DFT results

Task: estimate the BEEF-vdW result for rhombohedral Bi₈Te₃ (R3̄m, No. 166) (pressure: 8 GPa).
Answer: volume 31.7 Å³ per atom

Task: estimate the MACE-MPA-0 (machine-learned potential) result for monoclinic ordered Sr₀.₅Ca₀.₅S₂ (C2/m, No. 12) (remark: without LO-TO splitting).
Answer: ω_max(Γ) 454 1/cm

Q: What does HSE06@PBE give for Li14P2N6O3 (P-3) (-1.2% biaxial strain in the (0001) plane)?
A: The calculated bandgap energy is 5.25 eV.

Task: estimate the rev-vdW-DF2 result for TeO2 (C2/c) (+1.5% shear strain between [100] and [010]).
Answer: directionally averaged hole effective mass (harmonic mean) 1.047 m₀, strain energy 0.269 meV per atom and stress in shear 0.286 GPa